Computed values

K6CoF8 (R-3m) by r2SCAN+U -> μ_0M_s 0.12 T